Calculated properties

β-Si3N4(0001) with 6.0 NH2 and 6.0 NH per nm², band of the symmetric C-H stretch of CH2 bonded to two C (mixed with the symmetric C-H stretch of CH3 bonded to C; one mode per cell) at the reacting site after the step N-H* + Si(nPr)Cl3 → N-Si(nPr)Cl2* + HCl, 1.5 nm² cell; PBEsol (remark: the product may have lower forms); mean length of the stretching bonds 1.107 Å
AlN(10-10), with one F on each top Al and one H on each top N, band of the antisymmetric Al-N stretch of NH bonded to three Al (mixed with the skeletal bend at NH bonded to three Al; skeletal bend at Al bonded to F and three N; 7 modes per cell), slab model with a cell area of 0.9 nm²; rev-vdW-DF2; mean length of the stretching bonds 1.893 Å